Formula	Space group	Functional	Result	observed
Ni3RuSb3	No. 9	r²SCAN+rVV10	density 9.42 g/cm³; energy above competing phases 62 meV/atom; cohesive energy 4.43 eV/atom; states at Fermi level 0.53 per eV per atom	-
GaGe14Bi	No. 216	r2SCAN	density 5.61 g/cm³; energy above competing phases 52 meV/atom; cohesive energy 3.67 eV/atom; states at Fermi level 0.04 per eV per atom	-
Ba2Ni2TeIO12	No. 149	r²SCAN+U	density 5.34 g/cm³; energy above competing phases 10 meV/atom	-
HfSn3O5	No. 14	r²SCAN+rVV10	density 7.47 g/cm³; energy above competing phases 38 meV/atom; cohesive energy 5.71 eV/atom; states at Fermi level 0.01 per eV per atom	-
rhenium (Re)	No. 167	r2SCAN	density 20.49 g/cm³; cohesive energy 7.35 eV/atom; states at Fermi level 0.895 per eV per atom	Re (hcp, P63/mmc): density = 21.02 g/cm³ (293 K), cohesive energy = 7.979 eV per atom (sublimation enthalpy at 298 K)
Mo2Mn2Fe2Si5	Ibam	r2SCAN	density 6.80 g/cm³; cohesive energy 4.93 eV/atom; states at Fermi level 0.60 per eV per atom	-
CrTi3Se6S2	No. 166	r²SCAN+rVV10	density 4.83 g/cm³; energy above competing phases 50 meV/atom; cohesive energy 4.57 eV/atom; states at Fermi level 0.37 per eV per atom	-
SrLa3SbSe4	Cmc21	r2SCAN	density 5.32 g/cm³; energy above competing phases 65 meV/atom; cohesive energy 5.03 eV/atom	-
Ti2Co3RhIn2	No. 224	PBEsol	density 8.97 g/cm³; energy above competing phases 31 meV/atom; states at Fermi level 0.41 per eV per atom	-
Na2MgIn7	No. 115	r2SCAN	density 5.24 g/cm³; energy above competing phases 23 meV/atom; cohesive energy 2.23 eV/atom; states at Fermi level 0.27 per eV per atom	-
Ga2SiTe5	No. 5	r²SCAN+rVV10	density 5.16 g/cm³; energy above competing phases 45 meV/atom; cohesive energy 3.15 eV/atom	-
Ca5PtSi2	No. 140	PBEsol	density 3.84 g/cm³; energy above competing phases 81 meV/atom; states at Fermi level 0.28 per eV per atom	-
NiPd5Te	No. 123	r2SCAN	density 10.36 g/cm³; energy above competing phases 51 meV/atom; cohesive energy 4.05 eV/atom; states at Fermi level 0.37 per eV per atom	-
CuMgNiCoSe4	No. 11	r²SCAN+rVV10	density 5.70 g/cm³; energy above competing phases 190 meV/atom; cohesive energy 3.76 eV/atom; states at Fermi level 0.40 per eV per atom	-
copper sulfate (CuSO4)	No. 15	r²SCAN+U	density 3.91 g/cm³; energy above competing phases -61 meV/atom	CuSO4 (chalcocyanite, Pnma): density = 3.902 g/cm³ (synthetic, from X-ray cell)
SrCoO2F	No. 11	r²SCAN+U	density 5.19 g/cm³; energy above competing phases 35 meV/atom	-
W2Mn	No. 129	r2SCAN	density 15.56 g/cm³; cohesive energy 6.27 eV/atom; states at Fermi level 0.84 per eV per atom	-
SrGa2GeN4	No. 178	r2SCAN	density 5.69 g/cm³; energy above competing phases 201 meV/atom; cohesive energy 4.31 eV/atom	-
Sc2HfN	No. 12	r2SCAN	density 6.74 g/cm³; energy above competing phases 17 meV/atom; cohesive energy 5.89 eV/atom; states at Fermi level 0.46 per eV per atom	-
Nb3N	P6322	r2SCAN	density 8.10 g/cm³; cohesive energy 6.75 eV/atom; states at Fermi level 0.715 per eV per atom	-
Cs3NaRu2O8	No. 164	r2SCAN	density 4.44 g/cm³; energy above competing phases 16 meV/atom; cohesive energy 4.21 eV/atom	-
ZnAu3GaSe4	No. 10	r²SCAN+rVV10	density 8.06 g/cm³; energy above competing phases 200 meV/atom; cohesive energy 3.21 eV/atom; states at Fermi level 0.40 per eV per atom	-
InGaS3	No. 9	r²SCAN+rVV10	density 3.90 g/cm³; energy above competing phases 47 meV/atom; cohesive energy 3.72 eV/atom	-
La2NiSnS6	No. 11	r²SCAN+rVV10	density 5.19 g/cm³; energy above competing phases 85 meV/atom; cohesive energy 5.01 eV/atom; states at Fermi level 0.20 per eV per atom	-